{"formula": "ordered ZnSe₀.₂S₀.₈", "sg": "I4̄", "xc": "the study of doping limits (r2SCAN, against HSE06's band edges)", "p-type doping limit above the VBM [eV]": -0.28, "n-type Fermi-level limit below E_C [eV]": 0.08}
{"formula": "CsGaS2-mC16", "sg": "C2/c", "xc": "the study of doping limits (r2SCAN, against HSE06's band edges)", "p-type doping limit above the VBM [eV]": 0.04}
{"formula": "double perovskite Ca₂ScTaO₆", "xc": "the study of doping limits (r2SCAN, against HSE06's band edges)", "p-type doping limit above the VBM [eV]": 1.88, "n-type Fermi-level limit below E_C [eV]": 0.44}
{"formula": "As1 Bi3 Te3", "sg": "P2₁/m", "xc": "the study of doping limits (r2SCAN+rVV10, against HSE06's band edges)", "p-type doping limit above the VBM [eV]": 0.54}